| crystal | space group | case | method | result |
|---|---|---|---|---|
| orthorhombic Co4Pt2TiNiAl8 | Imm2 | - | DFT-PBE | volume 13.1 Å³ per atom |
| trigonal InVCSn | P3m1 | - | DFT-PBE | calculated band gap 0.00 eV |
| zinc-blende CuCl | F-43m | +2% uniaxial strain along [001] | DFT-PBEsol | lowest Γ-point phonon frequency excluding acoustic modes (imaginary reported as negative) 164.2 cm^-1 |
| hexagonal ordered Ru2Si0.5Ge0.5 | P-6m2 | - | PET-OMat-S (machine-learned potential) | lowest Γ-point phonon frequency excluding acoustic modes (imaginary reported as negative) -128.8 cm^-1 |
| orthorhombic ScVB4 (scandium vanadium boride) | Pmmm | - | MACE-MPA-0 (machine-learned potential) | G_VRH 194.7 GPa; aggregate Young's modulus Y (VRH) 454.6 GPa |
| cubic Co-Al compound CoAl3 | Pm-3m | -3% axial strain in the [111] direction | DFT-r2SCAN | volume 13.1 Å³ per atom |
| triclinic BaGe2O5 | P-1 | - | DFT-r2SCAN | formation energy from the elements -2.22 eV atom⁻¹ |
| tetragonal Mg2SnSiN4 | I-4 | at 2 GPa | DFT-PBEsol | a-axis length 4.692 Å; unit cell dimension c 8.755 Å; mass per unit volume 4.332 g/cm3; ⟨dNN⟩ 1.878 Å; shortest Sn–neighbor distance in the first coordination shell 2.057 Å; distance from tin to the furthest atom in its first coordination sphere 2.057 Å |